First-principles data

YMnB (No. 63), (010) surface plane, slab: large / the study of adsorption in BEEF-vdW (on RPBE's structures) / spread of the adsorption energy of O over BEEF-vdW's ensemble 0.44 eV
SrCu$_{2}$Sb$_{2}$ (No. 129), (112) surface plane, slab: large / the study of adsorption in BEEF-vdW (on RPBE's structures) / spread of the adsorption energy of O over BEEF-vdW's ensemble 0.47 eV
ZnMo2O4 (Ima2), (110) surface / the study of adsorption in BEEF-vdW (on RPBE's structures) / spread of the adsorption energy of O over BEEF-vdW's ensemble 0.22 eV / spread of the adsorption energy of N over BEEF-vdW's ensemble 0.25 eV / spread of the adsorption energy of N less that of O over BEEF-vdW's ensemble 0.19 eV
La$_{2}$NCl (No. 166), (0001) surface plane / the study of adsorption in BEEF-vdW (on RPBE's structures) / spread of the adsorption energy of O over BEEF-vdW's ensemble 0.39 eV
ScRhSb (Pnma), (101) surface, slab: large / the study of adsorption in BEEF-vdW (on RPBE's structures) / spread of the adsorption energy of O over BEEF-vdW's ensemble 0.35 eV
TaMo (No. 65), (010) surface plane / the study of adsorption in BEEF-vdW (on RPBE's structures) / spread of the adsorption energy of O over BEEF-vdW's ensemble 0.18 eV / spread of the adsorption energy of N over BEEF-vdW's ensemble 0.23 eV / spread of the adsorption energy of N less that of O over BEEF-vdW's ensemble 0.27 eV
Fe$_{2}$Co$_{3}$ (No. 139), (110) surface plane / the study of adsorption in BEEF-vdW (on RPBE's structures) / spread of the adsorption energy of O over BEEF-vdW's ensemble 0.21 eV
Fe$_{7}$Ga$_{3}$ (No. 12), (510) surface plane / the study of adsorption in BEEF-vdW (on RPBE's structures) / spread of the adsorption energy of O over BEEF-vdW's ensemble 0.21 eV